DFT results

| formula | space group | theory | E$_f$ [eV atom⁻¹] |
|---|---|---|---|
| CsH$_3$Pd | P6$_3$/mmc | DFT (r2SCAN) | -0.2 |